{"compound": "orthorhombic Cu₂Se₃", "space_group": "Pmma", "method": "r²SCAN", "Drude plasma frequency calculated with r2SCAN [eV]": 3.42, "r2SCAN resistivity of a square wire of width 8 nm at 300 K [μΩ cm]": 61.8, "phonon-limited resistivity at 77 K from the Ziman formula (r2SCAN) [μΩ cm]": 14.01, "Drude relaxation time at 300 K [fs]": 6.1, "phonon-limited (1/ρ)(dρ/dT) at T = 300 K from r2SCAN [% per K]": 0.347, "resistivity anisotropy ρ_max/ρ_min (r2SCAN)": 1.64}
{"compound": "tetragonal Ta₃Se₂", "space_group": "I4/mmm", "method": "the bands' velocities (r²SCAN, with PBEsol's spin-orbit correction)", "Drude plasma frequency calculated with r2SCAN [eV]": 3.94}
{"compound": "tetragonal NdCoSi₃", "space_group": "I4mm", "method": "r²SCAN", "Drude plasma frequency calculated with r2SCAN [eV]": 3.97, "r2SCAN resistivity of a square wire of width 8 nm at 300 K [μΩ cm]": 39.6, "phonon-limited resistivity at 77 K from the Ziman formula (r2SCAN) [μΩ cm]": 2.65, "Drude momentum relaxation time at T = 300 K calculated with r²SCAN [fs]": 12.1, "temperature coefficient of resistivity (TCR) due to electron-phonon scattering at 300 K [% per K]": 0.399, "resistivity anisotropy ρ_max/ρ_min (r2SCAN)": 1.50}
{"compound": "ScHf5N6", "space_group": "C2/m", "method": "r²SCAN", "Drude plasma frequency calculated with r2SCAN [eV]": 7.52, "r2SCAN resistivity of a square wire of width 8 nm at 300 K [μΩ cm]": 27.2, "phonon-limited resistivity at 77 K from the Ziman formula (r2SCAN) [μΩ cm]": 1.88, "Drude momentum relaxation time at T = 300 K calculated with r²SCAN [fs]": 5.4, "temperature coefficient of resistivity (TCR) due to electron-phonon scattering at 300 K [% per K]": 0.423, "resistivity anisotropy ρ_max/ρ_min (r2SCAN)": 1.21}
{"compound": "monoclinic YPt₈As₂", "space_group": "C2/m", "method": "r²SCAN", "Drude plasma frequency calculated with r2SCAN [eV]": 3.47, "r2SCAN resistivity of a square wire of width 8 nm at 300 K [μΩ cm]": 46.6, "phonon-limited resistivity at 77 K from the Ziman formula (r2SCAN) [μΩ cm]": 11.06, "Drude momentum relaxation time at T = 300 K calculated with r²SCAN [fs]": 7.9, "temperature coefficient of resistivity (TCR) due to electron-phonon scattering at 300 K [% per K]": 0.344, "resistivity anisotropy ρ_max/ρ_min (r2SCAN)": 2.68}
{"compound": "cubic PtPb₂", "space_group": "Fm3̄m", "method": "the bands' velocities (r²SCAN, with PBEsol's spin-orbit correction)", "Drude plasma frequency calculated with r2SCAN [eV]": 5.62}
{"compound": "monoclinic Zr₅O₂N", "space_group": "C2/c", "method": "r²SCAN", "Drude plasma frequency calculated with r2SCAN [eV]": 1.92, "r2SCAN resistivity of a square wire of width 8 nm at 300 K [μΩ cm]": 119.1, "electron-phonon resistivity at 77 K in the Ziman approximation [μΩ cm]": 14.37, "Drude momentum relaxation time at T = 300 K calculated with r²SCAN [fs]": 9.7, "phonon-limited (1/ρ)(dρ/dT) at T = 300 K from r2SCAN [% per K]": 0.403, "resistivity anisotropy ρ_max/ρ_min (r2SCAN)": 2.62}
{"compound": "orthorhombic Cu₂Ge", "space_group": "Pnma", "method": "r²SCAN", "Drude plasma frequency calculated with r2SCAN [eV]": 6.84, "Drude relaxation time at 300 K [fs]": 7.0, "temperature coefficient of resistivity (TCR) due to electron-phonon scattering at 300 K [% per K]": 0.347, "resistivity anisotropy ρ_max/ρ_min": 1.31, "smallest principal value of the phonon-limited resistivity tensor at 300 K [μΩ cm]": 12.82}
{"compound": "Ti5Re4Al", "space_group": "R-3m", "system": "spin-orbit: if heavy", "method": "the bands' velocities (r²SCAN, with PBEsol's spin-orbit correction)", "Drude plasma frequency calculated with r2SCAN [eV]": 2.43}
{"compound": "NiPt3Si4", "space_group": "P21/m", "method": "r²SCAN", "Drude plasma frequency calculated with r2SCAN [eV]": 4.42, "r2SCAN resistivity of a square wire of width 8 nm at 300 K [μΩ cm]": 32.1, "phonon-limited resistivity at 77 K from the Ziman formula (r2SCAN) [μΩ cm]": 3.84, "Drude momentum relaxation time at T = 300 K calculated with r²SCAN [fs]": 10.9, "phonon-limited (1/ρ)(dρ/dT) at T = 300 K from r2SCAN [% per K]": 0.366, "resistivity anisotropy ρ_max/ρ_min (r2SCAN)": 1.58}
{"compound": "Y5BSe4", "space_group": "I4/m", "method": "r²SCAN", "Drude plasma frequency calculated with r2SCAN [eV]": 3.84, "r2SCAN resistivity of a square wire of width 8 nm at 300 K [μΩ cm]": 40.5, "phonon-limited resistivity at 77 K from the Ziman formula (r2SCAN) [μΩ cm]": 4.60, "Drude momentum relaxation time at T = 300 K calculated with r²SCAN [fs]": 11.1, "phonon-limited (1/ρ)(dρ/dT) at T = 300 K from r2SCAN [% per K]": 0.372, "resistivity anisotropy ρ_max/ρ_min (r2SCAN)": 1.26}
{"compound": "orthorhombic Y₃ThBi₄", "space_group": "Cmmm", "method": "the bands' velocities (r²SCAN, with PBEsol's spin-orbit correction)", "Drude plasma frequency calculated with r2SCAN [eV]": 3.23}
{"compound": "orthorhombic Er₄GeTe₃", "space_group": "Cmmm", "method": "r²SCAN", "Drude plasma frequency calculated with r2SCAN [eV]": 3.57, "r2SCAN resistivity of a square wire of width 8 nm at 300 K [μΩ cm]": 48.9, "phonon-limited resistivity at 77 K from the Ziman formula (r2SCAN) [μΩ cm]": 6.65, "Drude momentum relaxation time at T = 300 K calculated with r²SCAN [fs]": 11.7, "phonon-limited (1/ρ)(dρ/dT) at T = 300 K from r2SCAN [% per K]": 0.346, "resistivity anisotropy ρ_max/ρ_min (r2SCAN)": 1.14}
{"compound": "rhombohedral HfNbC₂", "space_group": "R3̄m", "method": "the bands' velocities (r²SCAN, with PBEsol's spin-orbit correction)", "Drude plasma frequency calculated with r2SCAN [eV]": 5.83}
{"compound": "AcCdIn", "space_group": "C2/m", "method": "the bands' velocities (r²SCAN, with PBEsol's spin-orbit correction)", "Drude plasma frequency calculated with r2SCAN [eV]": 2.68}
{"compound": "Ti3ZnN", "space_group": "Cmcm", "method": "r²SCAN", "Drude plasma frequency calculated with r2SCAN [eV]": 3.25, "r2SCAN resistivity of a square wire of width 8 nm at 300 K [μΩ cm]": 28.9, "phonon-limited resistivity at 77 K from the Ziman formula (r2SCAN) [μΩ cm]": 4.48, "Drude momentum relaxation time at T = 300 K calculated with r²SCAN [fs]": 10.5, "phonon-limited (1/ρ)(dρ/dT) at T = 300 K from r2SCAN [% per K]": 0.401, "resistivity anisotropy ρ_max/ρ_min": 6.02}
{"compound": "TmRu2Ge2", "space_group": "I4/mmm", "method": "r²SCAN", "Drude plasma frequency calculated with r2SCAN [eV]": 4.33, "r2SCAN resistivity of a square wire of width 8 nm at 300 K [μΩ cm]": 27.2, "phonon-limited resistivity at 77 K from the Ziman formula (r2SCAN) [μΩ cm]": 4.39, "Drude relaxation time at 300 K [fs]": 11.02, "phonon-limited (1/ρ)(dρ/dT) at T = 300 K from r2SCAN [% per K]": 0.354, "resistivity anisotropy ρ_max/ρ_min (r2SCAN)": 1.84}
{"compound": "cubic ordered Hf₀.₇₅Zr₀.₂₅C", "space_group": "Pm3̄m", "method": "the bands' velocities (r²SCAN, with PBEsol's spin-orbit correction)", "Drude plasma frequency calculated with r2SCAN [eV]": 3.18}
{"compound": "La2Al7", "space_group": "P-3m1", "method": "r²SCAN", "Drude plasma frequency calculated with r2SCAN [eV]": 3.87, "r2SCAN resistivity of a square wire of width 8 nm at 300 K [μΩ cm]": 42.0, "phonon-limited resistivity at 77 K from the Ziman formula (r2SCAN) [μΩ cm]": 3.80, "Drude momentum relaxation time at T = 300 K calculated with r²SCAN [fs]": 12.1, "phonon-limited (1/ρ)(dρ/dT) at T = 300 K from r2SCAN [% per K]": 0.374, "resistivity anisotropy ρ_max/ρ_min": 2.01}
{"compound": "tetragonal Tb₂PtAl₄Si₂", "space_group": "I4/mmm", "method": "r²SCAN", "Drude plasma frequency calculated with r2SCAN [eV]": 3.98, "r2SCAN resistivity of a square wire of width 8 nm at 300 K [μΩ cm]": 34.2, "phonon-limited resistivity at 77 K from the Ziman formula (r2SCAN) [μΩ cm]": 3.70, "Drude momentum relaxation time at T = 300 K calculated with r²SCAN [fs]": 11.3, "temperature coefficient of resistivity (TCR) due to electron-phonon scattering at 300 K [% per K]": 0.378, "resistivity anisotropy ρ_max/ρ_min (r2SCAN)": 4.53}
{"compound": "orthorhombic Y₂SnSe", "space_group": "Cmcm", "method": "the bands' velocities (r²SCAN, with PBEsol's spin-orbit correction)", "Drude plasma frequency calculated with r2SCAN [eV]": 2.82}
{"compound": "tetragonal LaIr₂Ge₂", "space_group": "P4/nmm", "method": "r²SCAN", "Drude plasma frequency calculated with r2SCAN [eV]": 3.84, "r2SCAN resistivity of a square wire of width 8 nm at 300 K [μΩ cm]": 48.2, "phonon-limited resistivity at 77 K from the Ziman formula (r2SCAN) [μΩ cm]": 9.69, "Drude momentum relaxation time at T = 300 K calculated with r²SCAN [fs]": 6.7, "phonon-limited (1/ρ)(dρ/dT) at T = 300 K from r2SCAN [% per K]": 0.349, "resistivity anisotropy ρ_max/ρ_min (r2SCAN)": 4.48}
{"compound": "hexagonal LiNi₆Si₄", "space_group": "P6̄m2", "method": "r²SCAN", "Drude plasma frequency calculated with r2SCAN [eV]": 3.32, "r2SCAN resistivity of a square wire of width 8 nm at 300 K [μΩ cm]": 32.0, "phonon-limited resistivity at 77 K from the Ziman formula (r2SCAN) [μΩ cm]": 3.32, "Drude momentum relaxation time at T = 300 K calculated with r²SCAN [fs]": 17.0, "phonon-limited (1/ρ)(dρ/dT) at T = 300 K from r2SCAN [% per K]": 0.384, "resistivity anisotropy ρ_max/ρ_min": 1.55}
{"compound": "monoclinic Th₅Pd₂", "space_group": "C2/c", "method": "r²SCAN", "Drude plasma frequency calculated with r2SCAN [eV]": 2.43, "r2SCAN resistivity of a square wire of width 8 nm at 300 K [μΩ cm]": 171.4, "phonon-limited resistivity at 77 K from the Ziman formula (r2SCAN) [μΩ cm]": 36.00, "Drude momentum relaxation time at T = 300 K calculated with r²SCAN [fs]": 5.3, "phonon-limited (1/ρ)(dρ/dT) at T = 300 K from r2SCAN [% per K]": 0.339, "resistivity anisotropy ρ_max/ρ_min (r2SCAN)": 1.25}
{"compound": "CsCl-type TaMo", "method": "the bands' velocities (r²SCAN, with PBEsol's spin-orbit correction)", "Drude plasma frequency calculated with r2SCAN [eV]": 7.88}
{"compound": "orthorhombic SrMg₅Sn₂", "space_group": "Immm", "method": "r²SCAN", "Drude plasma frequency calculated with r2SCAN [eV]": 2.58, "r2SCAN resistivity of a square wire of width 8 nm at 300 K [μΩ cm]": 75.7, "phonon-limited resistivity at 77 K from the Ziman formula (r2SCAN) [μΩ cm]": 8.91, "Drude momentum relaxation time at T = 300 K calculated with r²SCAN [fs]": 13.6, "temperature coefficient of resistivity (TCR) due to electron-phonon scattering at 300 K [% per K]": 0.360, "resistivity anisotropy ρ_max/ρ_min (r2SCAN)": 1.58}
{"compound": "Th5C", "space_group": "R-3m", "method": "r²SCAN", "Drude plasma frequency calculated with r2SCAN [eV]": 4.78, "r2SCAN resistivity of a square wire of width 8 nm at 300 K [μΩ cm]": 44.4, "phonon-limited resistivity at 77 K from the Ziman formula (r2SCAN) [μΩ cm]": 8.10, "Drude momentum relaxation time at T = 300 K calculated with r²SCAN [fs]": 5.5, "temperature coefficient of resistivity (TCR) due to electron-phonon scattering at 300 K [% per K]": 0.352, "resistivity anisotropy ρ_max/ρ_min (r2SCAN)": 1.46}
{"compound": "monoclinic Pr₂IrZn", "space_group": "P2₁/m", "method": "r²SCAN", "Drude plasma frequency calculated with r2SCAN [eV]": 3.60, "r2SCAN resistivity of a square wire of width 8 nm at 300 K [μΩ cm]": 59.6, "phonon-limited resistivity at 77 K from the Ziman formula (r2SCAN) [μΩ cm]": 12.82, "Drude momentum relaxation time at T = 300 K calculated with r²SCAN [fs]": 6.3, "phonon-limited (1/ρ)(dρ/dT) at T = 300 K from r2SCAN [% per K]": 0.343, "resistivity anisotropy ρ_max/ρ_min": 1.83}
{"compound": "monoclinic Sc₅HfN₄", "space_group": "C2/m", "method": "r²SCAN", "Drude plasma frequency calculated with r2SCAN [eV]": 2.70, "r2SCAN resistivity of a square wire of width 8 nm at 300 K [μΩ cm]": 30.5, "phonon-limited resistivity at 77 K from the Ziman formula (r2SCAN) [μΩ cm]": 2.02, "Drude momentum relaxation time at T = 300 K calculated with r²SCAN [fs]": 19.5, "phonon-limited (1/ρ)(dρ/dT) at T = 300 K from r2SCAN [% per K]": 0.465, "resistivity anisotropy ρ_max/ρ_min (r2SCAN)": 3.53}
{"compound": "tetragonal SrMg₂Au₄", "space_group": "I4/mmm", "method": "the bands' velocities (r²SCAN, with PBEsol's spin-orbit correction)", "Drude plasma frequency calculated with r2SCAN [eV]": 4.72}
{"compound": "orthorhombic CuGa₃", "space_group": "Immm", "method": "r²SCAN", "Drude plasma frequency calculated with r2SCAN [eV]": 7.44, "r2SCAN resistivity of a square wire of width 8 nm at 300 K [μΩ cm]": 20.6, "phonon-limited resistivity at 77 K from the Ziman formula (r2SCAN) [μΩ cm]": 2.43, "Drude momentum relaxation time at T = 300 K calculated with r²SCAN [fs]": 7.0, "phonon-limited (1/ρ)(dρ/dT) at T = 300 K from r2SCAN [% per K]": 0.350, "resistivity anisotropy ρ_max/ρ_min (r2SCAN)": 1.51}
{"compound": "orthorhombic NiIrP", "space_group": "Pnma", "system": "spin-orbit: if heavy", "method": "the bands' velocities (r²SCAN, with PBEsol's spin-orbit correction)", "Drude plasma frequency calculated with r2SCAN [eV]": 2.66}